Within r2SCAN+rVV10, a (0001) slab of 2H-MoSe2 (top layer Se, then Mo) is found to have a cleavage energy of 22.4 meV/Å² and a tensile surface stress averaged over directions of 0.1 N/m.

A Sb dopant on a Sn site in stannite-type Cu2ZnSnSe4 was studied in r2SCAN with HSE06 band edges, where its unpaired electrons (charge +1) equals 0.00 and its unpaired electrons (charge 0) equals 1.